Calculated properties

| Crystal | Symmetry | Case | Theory | Remark | Result |
|---|---|---|---|---|---|
| shorted FeCAP made of (001)-oriented Pca21 Hf<sub>0.5</sub>Zr<sub>0.5</sub>O<sub>2</sub> and (100)-oriented, oxygen-terminated IrO<sub>2</sub> electrodes | - | 8 cation planes thick, ordered alloy, rutile IrO2 strained to fit the film, abrupt single-domain model, polarization counted from cubic fluorite, with 1/2 N added for each outermost cation at its top interface, polarized away from the top interface | PBEsol on r2SCAN+rVV10 geometries | the same calculation in HSE06 missed its lab check; an electrode reconstructed | n-type SBH (polarization away from the interface) 2.52 eV; n-type SBH (polarization into the interface) 1.25 eV; φ<sub>Bp</sub> at the interface where P points from the electrode into the film 1.48 eV; p-type Schottky barrier with polarisation pointing towards the interface 2.75 eV |
| hydroxylated rutile-phase SnO<sub>2</sub>(110) bearing 4.7 terminal and 4.7 bridging OH groups per nm² | - | reaction O-SnMe(NMe2)2* + H2O → O-SnMe(NMe2)(OH)* + HNMe2 (co-reactant's ligand exchange; following O-H* + SnMe(NMe2)3 → O-SnMe(NMe2)2* + HNMe2; the grafted Sn is bonded to one O and one OH of the surface), 1.29 nm² surface cell | HSE06-D3(BJ)//r2SCAN+rVV10 | not checked against measurements; sensitive to the slab's thickness | pre-reaction adsorption energy, negative when bound -0.66 eV; reaction energy ΔE, separated reactants → separated products -0.41 eV |
| 2H-MoS2 | P63/mmc | C on S's site next to Se on S's site, 2H polytype, at the measured lattice, charge 0 | r2SCAN meta-GGA | such values missed their lab check, which had only other elements | initial-state Mo 3d core-level shift (CLS) in binding energy vs. pristine bulk, mean over 3 atoms 1.9 Å from the defect centre -0.24 eV; initial-state S 2p core-level shift (CLS) in binding energy vs. pristine bulk, mean over 6 atoms 3.4 Å from the defect centre -0.05 eV; initial-state Mo 3d core-level shift (CLS) in binding energy vs. pristine bulk, mean over 3 atoms 3.7 Å from the defect centre -0.06 eV; initial-state S 2p core-level shift (CLS) in binding energy vs. pristine bulk, mean over 5 atoms 3.7 Å from the defect centre -0.05 eV |
| molybdenum | Im-3m, no. 229 | cleavage through a sheet of Li on Mo sites in the (100) plane, lithium sheet concentration 2.52/nm², equivalent to 1 in every 4 primitive planar cells, neutral supercell, split at an interlayer distance of 1.58 Å | r2SCAN meta-GGA | r2SCAN probably overstates the clean faces' magnetism | maximum atomic moment m<sub>max</sub> at a rigid cleavage opening of 2.2 Å 1.00 μB; maximum local magnetic moment at large rigid separation 1.14 μB |
| clean GaAs(001)-β2(2×4) | - | reaction Si2H6(g) → SiH3* + SiH3* (dissociative adsorption) at the two atoms of one dimer (bare As and bare As), the dimer is a top one, 2.55 nm² cell | HSE06-D3(BJ)//r2SCAN+rVV10 | r2SCAN+rVV10 missed its lab check on barriers | E<sub>a</sub> (relative to the adsorbed state) 2.15 eV; TS energy vs. separated reactants 1.42 eV; reverse reaction barrier 0.77 eV; overall barrier height, largest energy difference between any state and a later, higher one 2.15 eV |
| (101) face of α-cristobalite (SiO<sub>2</sub>) bearing 4.9 single silanols (≡Si–OH) per square nanometre | - | reaction O-SiH3* + glycol → O-SiH2(OCH2CH2OH)* + H2 (co-reactant's ligand exchange; following O-H* + SiH3(NiPr2) → O-SiH3* + HNiPr2; the grafted Si is bonded to one O of the surface), 1.63 nm² supercell | r2SCAN+rVV10 | this method missed its lab check on barriers; a higher saddle may lie on the way | forward barrier from the adsorbed state 1.47 eV; energy of the transition state with respect to the infinitely separated reactants 0.38 eV; E(TS) − E(adsorbed products) 1.95 eV |
| monoclinic hafnium oxide | P2<sub>1</sub>/c, no. 14 | sulfur–tungsten defect pair (S<sub>O</sub>–W<sub>Hf</sub>), charge 0, spin 1, on the O site with 3 Hf at a mean 2.08 Å, about C1 symmetry, nucleus: Hf with 6 O at 2.03 to 2.25 Å and 1 S at 2.53 Å, 3.49 Å from the atom with the most spin | r2SCAN on HSE06 geometries | hardly checked against measurements for such a metal; the isotropic part lacks core polarization | ¹⁷⁷Hf isotropic hyperfine parameter a<sub>iso</sub> 16.0 MHz; axial part (A∥ − A<sub>iso</sub>)/2 of the ¹⁷⁷Hf hyperfine tensor 0.63 MHz |
| clean Co(0001) | - | F atom (in F5W; bonded to W, and to Co of the surface; F-W 1.95 Å, F-surface Co 2.14 Å; one of 2 alike) of the adsorbed product of the step WF6 → WF5* + F*, adsorbate coverage of 1.19 per nm² | r2SCAN ΔSCF on r2SCAN+rVV10 geometries | its lab check passed, but had no case like this; the product may have lower forms | F 1s BE (vs. E<sub>F</sub>, one-point calibration to experiment) 684.33 eV |
| O-site N near the a-SiO<sub>2</sub>/a-InGaZnO<sub>4</sub> interface | - | 3.0 Å into the amorphous InGaZnO4 from interface 1, at a site bonded to 1 Ga + 1 In + 2 Zn, Fermi level at the VBM of amorphous InGaZnO4, against N2 molecules and O2 molecules | r2SCAN meta-GGA | one site in one model; includes a wider rearrangement of the stack; not converged with the cell's size; not checked against measurements | formation energy (q = +2) 3.00 eV |
| arsenic vacancy with 2 added hydrogen atoms near the interface of Al<sub>2</sub>O<sub>3</sub> on Ga-terminated GaAs(001) | - | interface 1 (cation-terminated upper (001) face of GaAs under Al<sub>2</sub>O<sub>3</sub>), 1.7 Å into GaAs | HSE06 hybrid DFT | one site in one model; the defect moves or rebonds away from this site; includes a wider rearrangement of the stack; not checked against measurements | E<sub>b</sub> relative to 2 free H atoms (positive if bound), at fixed charge q = 0 5.71 eV; binding energy relative to 2 free H atoms (positive if bound), Fermi level at the CBM of GaAs 5.80 eV |
| tantalum | Im-3m, no. 229 | beryllium interstitial | optB86b-vdW on r2SCAN geometries | not checked against measurements | solution energy of Be relative to bulk Be 2.61 eV |
| wurtzite aluminum nitride | P6<sub>3</sub>mc, no. 186 | germanium–lithium defect pair (Ge<sub>Al</sub>–Li<sub>Al</sub>), charge +1, spin 1, about C1 symmetry, nucleus: Al with 4 N at 1.86 to 1.89 Å, 1.89 Å from the atom with the most spin | HSE06 hybrid DFT | the ground state is unsure; the isotropic part lacks core polarization | ²⁷Al isotropic hyperfine coupling constant -13.8 MHz; b(²⁷Al) = (A<sub>∥</sub> − A<sub>iso</sub>)/2 0.53 MHz |
| gaseous IrCp(vtms) | - | name: (cyclopentadienyl)(vinyltrimethylsilane)iridium | ωB97M-V//ωB97X-D3(BJ) | not checked against measurements | ionisation energy (vertical) 6.54 eV; adiabatic ionization energy 6.27 eV; AEA (anion rearranges) 0.89 eV; VDE (rearranged anion) 1.36 eV |
| the reaction Si3H8* → SiH3SiH2* + SiH3* on Si-terminated CoSi2(111) precovered with 1.3 iPr-amd per nm² | - | 1.49 nm² cell, iPr-amd: N,N'-diisopropylacetamidinate | RPBE//rev-vdW-DF2 | a lower path, on which other bonds change too, may exist; only an estimate, as no saddle converged; the clean surface's cell may differ in width | transition-state destabilisation relative to the clean surface, both energies referenced to the gas (positive = less stable) 0.62 eV |
| one adsorbed chromium atom at a step with a triangular microfacet (B type) on the (111) surface of gold | - | - | transition-state theory on RPBE with r2SCAN+rVV10's prefactor | the same calculation in r2SCAN+rVV10 missed its lab check on barriers; the prefactor is assumed, and may be tenfold off; only a scale, as the barrier is under 3 kT | exchange-mediated step-descent rate per path, 25 °C 1.6e+11 s⁻¹; exchange-mediated step-descent rate per path, 100 °C 2.7e+11 s⁻¹; exchange-mediated step-descent rate per path, 250 °C 4.9e+11 s⁻¹; exchange-mediated step-descent rate per path, 400 °C 6.8e+11 s⁻¹ |
| hydroxylated (0001) surface of wurtzite ZnO with 5.6 bridging OH groups per nm² | - | intact adsorbed H2S, adsorbate coverage of 0.92 per nm² | r2SCAN on r2SCAN+rVV10 geometries | the slab has an unscreened polarization field; at best metastable, as a reacted form is lower; a bond of the surface opens | adsorbate-induced vacuum level shift relative to the adsorbate-free surface 0.74 eV |
| amorphous In-Ga-Zn oxide (In:Ga:Zn = 2:3:1) | - | Ga atom (bonded to 5 O at 1.86 to 2.02 Å), defect-free, quenched sample 6 | r2SCAN with semicore states | such values missed their lab check; a learned potential made the glass | quadrupole interaction constant C_Q of the ⁷¹Ga nucleus -12.3 MHz |
| intermediate of the gas-phase protolysis Ir(hfac)(CO)2 + HI → IrI(CO)2 + Hhfac | - | singlet, whose only reacting bonds are the old Ir-O and the new Ir-I; Hhfac: hexafluoroacetylacetone (enol), hfac: hexafluoroacetylacetonate | PW6B95-D3(BJ)//ωB97X-D3(BJ) | not checked against measurements | H − H(separated reactants) at 298 K -61.5 kJ mol⁻¹ |
| [WO<sub>3</sub>(C<sub>2</sub>H<sub>4</sub>NO<sub>2</sub>)(C<sub>2</sub>H<sub>5</sub>NO<sub>2</sub>)]- in aqueous media | - | octahedral, singlet, ligand bound by 1 amine N and 2 carboxyl O, protonated at amine N; ligand, in any protonation state: glycinate | B3LYP-D4/C-PCM with 12 explicit outer waters | - | average W–O(carboxyl) bond length 2.198 Å; average W–N(amine) bond length 2.305 Å; average W–O(oxo) bond length 1.780 Å; number of hydrogen bonds donated to outer-sphere water molecules 3; number of hydrogen bonds accepted from outer-sphere water molecules 9 |
| HZO | Pc, no. 7 | nitrogen–yttrium defect pair (N<sub>O</sub>–Y<sub>Zr</sub>), polar orthorhombic phase, Hf and Zr in alternate (001) planes, charge +3, spin 1/2, on the O site with 1 Hf and 2 Zr at a mean 2.11 Å, about C1 symmetry, nucleus: O with 2 Hf at 2.13 to 2.23 Å and 2 Zr at 2.15 to 2.36 Å, 2.54 Å from the atom with the most spin | r2SCAN on HSE06 geometries | - | C<sub>Q</sub>(¹⁷O) -1.18 MHz; ∫(ρ↑ − ρ↓) dV over the atom's Voronoi cell 0.019 electrons |
| Rh(C<sub>2</sub>H<sub>4</sub>)(a) → Rh(a) + C<sub>2</sub>H<sub>4</sub>(a) on the (100) face of rhodium | - | - | rev-vdW-DF2 | an earlier saddle may be higher | breaking Rh-C bond distance at the TS 3.19 Å; magnitude of the imaginary frequency at the transition state in the rigid-slab approximation 94 cm^-1; net Bader charge of the adsorbate at the transition state -0.14 e; zero-point vibrational energy correction to the forward reaction barrier -0.05 eV |
| amorphous InGaO_x (In/Ga = 1/1) | - | O atom (bonded to 1 In and 2 Ga; 3.69 Å from the defect) at interstitial H (charge -1; as a hydroxyl; nearest metals Ga at 2.6 Å, In at 2.7 Å, In at 2.9 Å, In at 2.9 Å and Ga at 2.9 Å) | r2SCAN meta-GGA | such values missed their lab check; a learned potential made the glass; metals trap two of the electrons, and in HSE06 such forms are almost never as stable as charge +1 | ¹⁷O QCC (C_Q) 6.45 MHz; EFG asymmetry parameter η 0.37 |
| gas-phase ion-pair formation e⁻ + LaH(OEt)2 → LaH(OEt)⁺ + OEt⁻ + e⁻ | - | - | r2SCAN-D4//ωB97X-D3(BJ) | not checked against measurements | thermodynamic threshold (T = 0 K) 8.13 eV |
| amorphous GaZnO_x (Ga/Zn = 1/1) | - | O atom (of a hydroxyl; neighbours Ga at 1.90 Å (which has 5 O), Zn at 2.02 Å (4 O); H at 0.973 Å; 0.97 Å from the defect) at interstitial H (charge +1; as a hydroxyl; nearest metals Ga at 2.4 Å, Ga at 2.4 Å, Zn at 2.5 Å, Zn at 2.6 Å and Zn at 2.9 Å) | r2SCAN ΔSCF | a learned potential made the glass; without the cell's charged background, about 0.2 eV higher per unit of positive charge | oxygen 1s core-level binding energy minus its mean value in the film without defects 1.04 eV |
| otherwise clean AlAs(001)-c(4×4)β | - | reaction C2H5* → C2H5(g) (desorption of a radical) at a surface As atom, a neighbouring As bears nothing, the dimer is the middle one of its block, 1.28 nm² cell | rev-vdW-DF2//r2SCAN+rVV10 | not checked against measurements | desorption energy, ΔE<sub>des</sub> 1.36 eV |
| polar Pca2₁ ZrO<sub>2</sub> with cation-site fractions of 3.12% Ge and 3.12% Ce | - | zero external stress, random alloy modelled by one Zr<sub>30</sub>GeCeO<sub>64</sub> SQS | r2SCAN+rVV10 | - | Ge effective coordination number 5.7; d<sub>mean</sub>(Ge), bond length 1.934 Å; Zr effective coordination number 6.6; d<sub>mean</sub>(Zr), bond length 2.143 Å; Ce effective coordination number 6.7; d<sub>mean</sub>(Ce), bond length 2.262 Å |
| magnesium zinc selenide (MgZn<sub>7</sub>Se<sub>8</sub>) | F-43m, no. 216 | nitrogen interstitial, ordered alloy | r2SCAN meta-GGA | the spin is unsure; a lower state may be missing | number of unpaired spins in charge state +1 2; number of unpaired spins in charge state 0 1; number of unpaired spins in charge state -1 0.0; on-site magnetic moment of N in the +1 charge state, integrated over the PAW sphere 0.65 μB; on-site magnetic moment of N in the 0 charge state, integrated over the PAW sphere 0.52 μB |
| Pt(001)/P4mm-PbTiO<sub>3</sub>(001)/Pt(001) junction in short circuit | - | 17 cation layers with PbO termination, fcc Pt coherently strained to the film in-plane, ideal abrupt interfaces, single domain, full Ba substitution of the outermost cation plane at the top interface, polarization pointing to the top interface, plane 1 at the bottom interface | r2SCAN+rVV10 | not checked against measurements | cation–anion polar displacement along the film normal in cation plane 7 0.34 Å; cation–anion polar displacement along the film normal in cation plane 8 0.26 Å; cation–anion polar displacement along the film normal in cation plane 9 0.33 Å; cation–anion polar displacement along the film normal in cation plane 10 0.26 Å; cation–anion polar displacement along the film normal in cation plane 11 0.34 Å; cation–anion polar displacement along the film normal in cation plane 12 0.26 Å |
| the gas-phase protolysis RuCl4 + HCOOH → Ru(HCOO)Cl3 + HCl | - | - | PBE0-D3(BJ)//ωB97X-D3(BJ) | the same calculation in ωB97M-V missed its lab check on activation energies; a ground state's spin is unsure | enthalpy barrier at 298 K with respect to the free reactants on the singlet potential energy surface 47.7 kJ mol⁻¹ |
| NH<sub>3</sub>* dissociation into NH<sub>2</sub>* and H* on Si-terminated NbSi<sub>2</sub>(10-12) with 5.9 preadsorbed N atoms per nm² | - | surface cell area 1.53 nm² | RPBE//rev-vdW-DF2 | the layer has a lower arrangement that the search missed; the surface itself rearranges; counts from the reactant's rearranged layer; the top may be too high, as its layer is in a higher form than the reactant's; any barrier to entering the layer is left out | E<sub>TS</sub> relative to the gas-phase reactant 0.57 eV |
| bixbyite scandium oxide | - | gold substituting for scandium, 24d site, 6-fold O coordination, mean distance 2.12 Å | HSE06 hybrid DFT | - | lowest value of q among the stable charge states -2 e |
| SiCl<sub>4</sub> on Si-terminated TaSi<sub>2</sub>(10-12) with 15.7 F atoms per nm² preadsorbed | - | surface cell area 1.53 nm² | optB88-vdW//rev-vdW-DF2 | the same calculation in rev-vdW-DF2 missed its lab check on clean surfaces; the surface itself rearranges; the layer rearranges into a lower form than its reference; the layer has a lower arrangement that the search missed; the search may have missed a lower arrangement of the layer; may include a further rebuilding of the surface | adsorbate binding energy (negative = attractive) -0.47 eV; ΔΔE_ads vs. clean surface (positive = weaker binding) 0.05 eV |